Task: estimate the HSE06 result for orthorhombic ordered Ti$_4$Sn$_{0.5}$Ge$_{0.5}$N$_2$O (space group Imm2, #44) ((001) in-plane biaxial strain of -1.2%).
Answer: density of states within about 0.4 eV of the Fermi level 0.389 states/eV per atom